GaGe2S5Sb (#156); rev-vdW-DF2; V/N: 21 Å³ per atom
N6SnV5 (#12); DFT (PBEsol); V/N: 9 Å³ per atom
SnCSi2O8 (C2), -1.5% biaxial strain in the (010) plane; DFT (PBE); V/N: 12 Å³ per atom
NbS2Te2W (#156), +1% uniaxial strain along [1-100]; PBE+D3(BJ); V/N: 22 Å³ per atom